Calculated properties

| compound | space group | theory | result |
|---|---|---|---|
| rhombohedral BiAlO3 | - | r2SCAN | volume 11 Å³ per atom |
| LiYRuH6 | F-43m | AFQMC on the volume (with the RPA's size correction and r²SCAN's curve) | B0 (AFQMC) 75.9 GPa; V0 (AFQMC) 8.76 Å³ per atom |
| ThP2 | Pnma | the RPA on the volume (on r²SCAN's orbitals) | V0 (RPA) 21.58 Å³ per atom |
| Ca5Cu6O12 | P2/c | PBEsol+DMFT at 600 K | magnetic-ion character at the poorer band edge in DMFT, set to 0 if gapless or if a wide band determines the gap 0.00 % |